Simulation summary

| compound | symmetry | theory | remark | result |
|---|---|---|---|---|
| CuCrF₆ | R-3, rhombohedral | r2SCAN+U | - | magnetic moment 0.12 μB per atom |
| La5Mn4Si4H6 | I4/mmm | r2SCAN meta-GGA | - | cell volume per atom 17.0 Å^3/atom |
| Na₅Mn₆Pd₁₂O₃₆ | Cm, monoclinic | r2SCAN+U | the magnetic order is undecided | site magnetic moment (max.) 3.40 Bohr magnetons; μ_0M_s 0.02 T; energy change from FM to the most stable non-FM ordering -12 meV per magnetic atom |
| Lu2Co7 | R-3m | r2SCAN meta-GGA | - | magnetic moment 1.17 μB per atom |
| potassium tetrafluoroferrate(III) | R3m, rhombohedral | r2SCAN meta-GGA | - | calculated min. direct gap 1.91 eV |
| Ca2ReTcO6 | R-3 | r2SCAN meta-GGA | - | heat of formation -2.36 eV/atom |
| LaMoSbO₆ | P-42₁m, tetragonal | r2SCAN+rVV10 | - | heat of formation -2.46 eV/atom |
| W2TcIr | Pmm2 | r2SCAN meta-GGA | - | cell volume per atom 15.0 Å^3/atom |